First-principles data

Within r2SCAN, the (100) surface of RuCoNiSi6 in Imm2 (7.6 Å film) is found to have a computed band gap of 0.00 eV.
Within PBE, a (001) film of tantalum monocarbide (ca. 13 Å thick, outermost tantalum exchanged for niobium) is found to have a density of states within about 0.2 eV of the Fermi level of 0.296 states/eV per atom.
Within EAM (force field), the (001) facet of W-Mo compound WMo in No. 47 (d$_{slab}$ = 6.7 Å) is found to have a surface energy of 2.41 J/m2.
A neutral Cu interstitial (Cu$_\text{i}$) in SnPbSeTe in No. 129 (pure-element reservoirs, 32-atom supercell) was studied in rev-vdW-DF2 (remark: doubtful), where its defect formation energy equals 0.86 eV.
Within PET-OMAD-S+D3(BJ) (machine-learned potential), a sheet of MoSTe in No. 8 (1 monolayer) is found to have an energy of formation of -0.47 eV/atom.
Within optB88-vdW, the (101) facet of Y-Ti-Ga compound YTi$_{2}$Ga$_{4}$ in No. 139 (d$_{slab}$ = 4.2 Å) is found to have a density of states within about 0.2 eV of the Fermi level of 1.578 states/eV per atom.
A sheet of HfZrSe2Te2 in Pm (2 layers) was studied in LDA, where its density of states within about 0.2 eV of the Fermi level equals 0.208 states/eV per atom.
CdMnTe$_{2}$ (cadmium manganese telluride) in No. 31 was studied in PBE (remark: not the ground state), where its mean electron mass equals 1.07 m_e.
Within MACE-MPA-0+D3(BJ) (machine-learned potential), HfZr$_{2}$TiS$_{8}$ (hafnium zirconium titanium sulfide) in No. 38 is found to have a volume of 22.2 Å³/atom.
The (110) facet of Li$_{2}$ZnGe (lithium zinc germanide) in No. 216 (d$_{slab}$ = 10.8 Å) was studied in LDA (remark: doubtful: it includes the strain energy of another functional's geometry), where its surface energy equals 1.02 J/m2.
Neutral antisite Al on the Sb sublattice (Al$_\text{Sb}$) (site 2 of 3) in Ga$_{3}$AlAsSb$_{3}$ in No. 160 (pure-element reservoirs, 32-atom supercell) was studied in PBEsol (remark: doubtful), where its defect formation energy equals 1.33 eV.
the Co-Cu-Al compound CoCuAl in No. 156 was studied in MACE-MPA-0 (machine-learned potential), where its lowest optical phonon at the zone centre (negative if imaginary) equals 108.1 cm⁻¹.